First-principles data

At the r2SCAN+rVV10 level, SrHAt [P4/nmm] shows a nearest-neighbour bond length d(Sr–H) of 2.51 Å and a nearest-neighbour bond length d(Sr–At) of 3.48 Å.
At the DFT (r2SCAN) level, K4CuNp3O12 [I4/mmm] shows a nearest-neighbour bond length d(Np–O) of 1.88 Å, a nearest-neighbour bond length d(Cu–O) of 2.14 Å and a nearest-neighbour bond length d(K–O) of 2.94 Å.
According to r2SCAN+U, Fe5O3F7 [P1] has a nearest-neighbour bond length d(Fe–O) of 1.84 Å and a nearest-neighbour bond length d(Fe–F) of 1.97 Å.
According to DFT (r2SCAN), KTl2PdF6 [P21/c] has a nearest-neighbour bond length d(Pd–F) of 1.95 Å, a nearest-neighbour bond length d(K–F) of 2.56 Å and a nearest-neighbour bond length d(Tl–F) of 2.60 Å.
At the DFT (r2SCAN) level, BaWO₄ [I4₁/amd, tetragonal] shows a nearest-neighbour bond length d(W–O) of 1.78 Å and a nearest-neighbour bond length d(Ba–O) of 2.70 Å.
At the DFT (r2SCAN) level, Ni₁₂Zn₃Ga [P4/mmm, tetragonal] shows a nearest-neighbour bond length d(Ni–Ga) of 2.50 Å, a shortest Ni–Ni bond length of 2.50 Å and a nearest-neighbour bond length d(Ni–Zn) of 2.50 Å.
At the DFT (r2SCAN) level, Rh₂Sn₅ [C2/c, monoclinic] shows a nearest-neighbour bond length d(Rh–Sn) of 2.66 Å.
At the DFT (r2SCAN) level, Mn₂Pd₉Al [P4/mmm, tetragonal] shows a nearest-neighbour bond length d(Pd–Al) of 2.72 Å, a shortest Pd–Pd bond length of 2.72 Å and a nearest-neighbour bond length d(Mn–Pd) of 2.76 Å.
According to r2SCAN+U, CsLiUI₆ [P3̄1c, trigonal] has a nearest-neighbour bond length d(Li–I) of 3.03 Å, a nearest-neighbour bond length d(U–I) of 3.03 Å and a nearest-neighbour bond length d(Cs–I) of 3.87 Å.
According to r2SCAN+rVV10, Ba₂GaSe₄ [P2₁/c, monoclinic] has a nearest-neighbour bond length d(Ga–Se) of 2.35 Å, a shortest Se–Se bond length of 2.39 Å and a nearest-neighbour bond length d(Ba–Se) of 3.23 Å.
At the r2SCAN+rVV10 level, RbBaUS4 [I4mm] shows a nearest-neighbour bond length d(U–S) of 2.53 Å, a nearest-neighbour bond length d(Ba–S) of 3.13 Å and a nearest-neighbour bond length d(Rb–S) of 3.17 Å.
According to r2SCAN+U, Na₂BaNp₂O₇ [I4/mmm, tetragonal] has a nearest-neighbour bond length d(Np–O) of 1.99 Å, a nearest-neighbour bond length d(Na–O) of 2.32 Å and a nearest-neighbour bond length d(Ba–O) of 2.94 Å.
At the DFT (r2SCAN) level, Li2AgPbF8 [Cmmm] shows a nearest-neighbour bond length d(Li–F) of 1.95 Å, a nearest-neighbour bond length d(Pb–F) of 2.03 Å and a nearest-neighbour bond length d(Ag–F) of 2.04 Å.
According to r2SCAN+U, K₂AgUCl₈ [P2/m, monoclinic] has a nearest-neighbour bond length d(Ag–Cl) of 2.36 Å, a nearest-neighbour bond length d(U–Cl) of 2.53 Å and a nearest-neighbour bond length d(K–Cl) of 3.01 Å.
At the DFT (r2SCAN) level, Ni₂PdS₄ [Fd3̄m, cubic] shows a nearest-neighbour bond length d(Ni–S) of 2.28 Å and a nearest-neighbour bond length d(Pd–S) of 2.32 Å.
According to DFT (r2SCAN), MgPd₂In [P4/mmm, tetragonal] has a nearest-neighbour bond length d(Mg–Pd) of 2.78 Å and a nearest-neighbour bond length d(Pd–In) of 2.80 Å.
At the r2SCAN+U level, 2H-BaMnO3 [P63/mmc] shows a nearest-neighbour bond length d(Mn–O) of 1.90 Å and a nearest-neighbour bond length d(Ba–O) of 2.86 Å.
At the DFT (r2SCAN) level, Y3MgO [Pm-3m] shows a nearest-neighbour bond length d(Y–O) of 2.42 Å and a nearest-neighbour bond length d(Y–Mg) of 3.42 Å.
According to DFT (r2SCAN), BaNiGe₂ [R3̄m, rhombohedral] has a nearest-neighbour bond length d(Ni–Ge) of 2.46 Å and a nearest-neighbour bond length d(Ba–Ge) of 3.31 Å.
According to DFT (r2SCAN), MgIn₃Sn [P2₁/c, monoclinic] has a nearest-neighbour bond length d(Mg–Sn) of 2.98 Å and a shortest In–In bond length of 3.03 Å.
At the DFT (r2SCAN) level, OsOF₃ [P2₁2₁2₁, orthorhombic] shows a nearest-neighbour bond length d(Os–O) of 1.81 Å and a nearest-neighbour bond length d(Os–F) of 1.86 Å.
According to DFT (r2SCAN), BaFe3Sn6 [Cmcm] has a nearest-neighbour bond length d(Fe–Sn) of 2.56 Å, a shortest Fe–Fe bond length of 2.57 Å and a nearest-neighbour bond length d(Ba–Sn) of 3.50 Å.
According to DFT (r2SCAN), K(H₃PO₄)(H₂PO₄) [P2₁/c, monoclinic] has a nearest-neighbour bond length d(H–O) of 1.00 Å, a nearest-neighbour bond length d(P–O) of 1.51 Å and a nearest-neighbour bond length d(K–O) of 2.72 Å.
At the r2SCAN+rVV10 level, K2PdBr2Cl2 [Cmmm] shows a nearest-neighbour bond length d(Pd–Cl) of 2.32 Å, a nearest-neighbour bond length d(Pd–Br) of 2.46 Å and a nearest-neighbour bond length d(K–Cl) of 3.17 Å.